| Crystal | Case | Method | Remark | Result |
|---|---|---|---|---|
| S_O near the amorphous Al$_{2}$O$_{3}$/MoS$_{2}$ monolayer heterointerface | 3.6 Å from interface 1 in a-Al$_{2}$O$_{3}$, coordinated by 3 Al | r2SCAN+rVV10 | one site in one model; includes a wider rearrangement of the stack; not converged with the cell's size; the same calculation in HSE06 missed its lab check | Fermi level at the +2/0 charge-state crossover, relative to the monolayer MoS$_{2}$ VBM 0.49 eV |
| O vacancy with 2 La in place of 2 Hf beside it near the interface of amorphous HfO2 on monolayer MoS2 | 1.1 Å from interface 1 on the amorphous HfO$_{2}$ side | r2SCAN+rVV10 | one site in one model; the defect moves or rebonds away from this site; a nearby site is lower; a lower state of another sort isn't counted; includes a wider rearrangement of the stack; the same calculation in HSE06 missed its lab check | Fermi level at the +1/0 charge-state crossover, relative to the monolayer MoS$_{2}$ VBM 0.26 eV |
| H at an interstitial site near the interface between the MoS$_{2}$ monolayer and its amorphous SiO$_{2}$ overlayer | 0.4 Å from interface 1 on the monolayer MoS$_{2}$ side, q = +1: bonded to 1 O, q = -1: bonded to 1 H | TASK | one site in one model; a metastable level in HSE06; the defect moves or rebonds away from this site; its depth differs with its charge; the same calculation in HSE06 missed its lab check | Fermi level at the 0/-1 charge-state crossover, relative to the monolayer MoS$_{2}$ VBM 0.67 eV |
| an N vacancy with added F near the interface of h-BN on monolayer MoS2 | 1.8 Å into the h-BN from interface 1 | r2SCAN+rVV10 | one site in one model; a metastable level in HSE06; includes a wider rearrangement of the stack; the same calculation in HSE06 missed its lab check | Fermi level at the +2/+1 charge-state crossover, relative to the monolayer MoS$_{2}$ VBM 1.45 eV |